First-principles data

optB88-vdW//rev-vdW-DF2 predicts that the surface reaction cyclo[CH(SiCl)CHCHCHCH]* → cyclo[CH(Si)CHCHCHCH]* + Cl* over the Si-terminated (111) plane of CoSi2 (remark: the same calculation in rev-vdW-DF2 missed its lab check) has an activation barrier from the adsorbed reactant of 0.70 eV.
RPBE ΔSCF on r2SCAN+rVV10 geometries predicts that a surface Si atom (bonded to 2 Si and 4 Ti, and to C of the adsorbate; 0.1 Å above the adsorbate-free surface's top heavy atom) beside intact adsorbed EtCOOH on bare C54-TiSi2(001) (coverage 0.64 per nm²) (remark: its lab check passed, but had no case like this; the thin slab distorts; the surface is metastable, as it has a lower form; a bond of the surface opens) has a core-level Si 2p3/2 binding energy (from the Fermi level, calibrated to one measured line) of 99.40 eV and a core-level Si 2p3/2 binding-energy shift (relative to the substrate's own line) of 0.32 eV.
ωB97X-D3(BJ) predicts that gaseous CH3SiH2SiCl(CH3)CH3 has a dipole moment of 1.83 D.
r2SCAN on r2SCAN+rVV10 geometries gives a C atom (in a molecule with no bond to the surface; bonded to 2 H, O and C) of intact adsorbed EtOH on SiO2(101) (α-cristobalite, OSiMe3: 2.4 nm⁻², OH: 2.4 nm⁻²) (at a coverage of 0.61/nm²) (remark: one of several forms of this termination) a Bader charge of C (ground state) of 0.52 e, a Bader charge of C (with the core hole, counting its charge) of -0.57 e and an adsorbate's gain of Bader electrons with the core hole (which overstates the charge transfer) of 0.09.